Computed values

With HSE, we obtain for a defect pair of an O self-interstitial and a substitutional Ta impurity at the Zr site in m-zirconium(IV) oxide (in its lowest form at each charge) (remark: not checked against measurements) a relaxation volume for q = -1, E_F at the VBM of -3.6 Å3, a V_rel (q = -1, E_F = CBM) of -3.1 Å3, a biaxial strain coefficient of the formation energy ((001) plane, tensile strain positive) in charge state -1, Fermi energy at the valence-band maximum of 88 meV/% and a dE^f/dε under [100] uniaxial tension, charge state -1, E_F = E_V of 66 meV/%. Calculations on a substitutional P impurity at the Te site in Mg3CdTe4 [P-43m] (an ordered alloy) with DD-RSH-CAM (remark: spin-orbit coupling matters here, and is left out; a charge may not be stable; this method missed its lab check) yield a (+3/+1) level relative to the valence band maximum of 0.07 eV and a (+3/+1) level's depth below the conduction band minimum of 3.29 eV. With HSE, we obtain for B on Si's site next to a vacancy of O in HfSiO4 [I41/amd] (charge 0, spin 1/2, about Cs symmetry, nucleus: Hf with 7 O at 2.10 to 2.26 Å, with the most spin) (remark: hardly checked against measurements for such a metal; the orbital term is left out, and may be large; the isotropic part lacks core polarization) an A_iso(¹⁷⁷Hf) of 173 MHz and a ¹⁷⁷Hf anisotropic hyperfine parameter b (A∥ = a + 2b) of 14.1 MHz. Calculations on one HCl molecule in normal-density amorphous SiO2 generated by bond switching with rev-vdW-DF2 on r2SCAN+rVV10 geometries (remark: not checked against measurements; the glass is a bond-switching model; in some cells the gas only turns or shifts at the saddle, or the top is approximate, as no saddle converged) yield a median permeation barrier over 5 cells (highest point on the lowest-barrier path through the glass, relative to the free gas) of 1.09 eV and a median percolation barrier for diffusion through 5 glass cells, each measured from its deepest site of 1.41 eV. Calculations on the aqueous conversion of [Zn(C2H3O2)3(H2O)3]⁻ (octahedral, singlet, ligand bound by 3 carboxyl O) to [Zn(C2H3O2)3]⁻ (octahedral, singlet, ligand bound by 6 carboxyl O) (balanced by liquid water; ligand, in any protonation state: acetate) with PBE0-D3(BJ)/SMD//B3LYP-D4 with no outer waters (remark: not checked against measurements) yield a ΔG⦵ at 25 °C of -15.3 kJ mol⁻¹. With HISS, we obtain for Ga_Si near the interface of the Si3N4-capped polar faces of Al0.25Ga0.75N (1.9 Å into the amorphous Si3N4 from interface 1, the metal face, (0001), of Al0.25Ga0.75N against Si3N4, at a site bonded to 4 N) (remark: one site in one model; shallow levels aren't counted; includes a wider rearrangement of the stack; the defect moves or rebonds away from this site) a charge state with minimum formation energy at the Al0.25Ga0.75N VBM of 1 e and an equilibrium charge state with E_F at the conduction band edge of Al0.25Ga0.75N of -1 e. Calculations on the elementary step RuH2(PF3)2* → RuH2(PF3)* + PF3* on RuAl(110) with mixed Al/Ru termination with rev-vdW-DF2 (remark: this method puts whole depositions too far uphill; a bond is so stretched that an adsorbate may be little more than its pieces; a ligand is bound by another atom than usual) yield an energy change of the surface reaction, each species adsorbed on its own of -0.47 eV. Calculations on the reaction Si-O + H2 → Si-H + H-O of one molecule with one Si-O bond in Zn2SiO4 (amorphous) (at one 1.6 Å bond picked as typical, with the attacked Si bonded to 4 O, and the leaving O to 1 Si and 2 Zn at angles of 96° and 149° to the bond) with r2SCAN+rVV10 (remark: this method missed its lab check on reaction energies; a learned potential made the glass; other bonds change too; the search is unsure in glasses with a metal; reducing the cations instead may be far more favourable; the attacked bond doesn't fully break) yield a product-state energy with the free molecule plus empty glass as the zero of energy (negative = more stable) of 1.08 eV. Calculations on the reaction SiH2Cl2(g) → SiH2Cl* + Cl* (dissociative adsorption; SiH2Cl goes to the N rest atom and Cl to the Al adatom) at an adatom and the nearest rest atom (bare Al and bare N) on clean AlN(000-1) with a 2×2 Al-adatom reconstruction (1.00 nm² cell) with HSE06-D3(BJ)//r2SCAN+rVV10 (remark: not checked against measurements) yield a precursor-state adsorption energy before reaction (negative = bound) of -1.45 eV and a reaction energy ΔE, separated reactants → product of -4.77 eV. With r2SCAN+rVV10, we obtain for the reaction WCl5 → WCl4* + Cl* (dissociative adsorption) on bare Au(111) surface (1.16 nm² cell) a ZPE shift of the forward reaction barrier, from the adsorbed state of 0.00 eV, a ΔE_ZPE of the TS with respect to the separated reactants of 0.00 eV, a zero-point vibrational contribution to ΔE_ads in the pre-reaction state of 0.00 eV and a difference in zero-point energy between the product and the separated reactants (product minus reactants) of -0.01 eV. Calculations on a Ga atom (bonded to 4 O at 1.80 to 1.94 Å; 3.7 Å from the defect's centre; 1.1 Å into the amorphous In3GaZn2O8 from the interface) at an O vacancy with added 2 H (charge +4; 0.3 Å into the amorphous In3GaZn2O8 from the interface) in a stack of bilayer of a-HfO2 on top of a-In3GaZn2O8 with PBEsol ΔSCF on HSE06 geometries (remark: atoms' shifts narrowly missed their lab check; one small model of the interface; includes a wider rearrangement of the stack; the passivant doesn't stay bonded at the defect) yield an E_B − ⟨E_B⟩ for Ga 2p (average taken inside the amorphous In3GaZn2O8 without the defect) of 0.75 eV, an initial-state Ga 2p CLS vs. the mean line of the defect-free a-In3GaZn2O8 interior of 0.82 eV and a screening contribution to the Ga 2p binding-energy shift with respect to the average inside the a-In3GaZn2O8 without the defect of -0.07 eV. Calculations on a free-standing Hf0.5Zr0.5O2 slab (parent phase: monoclinic P21/c, orientation: (001), cation layers: 6) (Hf and Zr in alternate planes, with 3 H2O taken up on each face per 27 Å² cell) with PBEsol on r2SCAN+rVV10 geometries (remark: not checked against measurements; some molecules are loosely bound and turn easily; sensitive to the arrangement of H) yield an absolute value of the vacuum-level discontinuity across the film of 1.14 eV.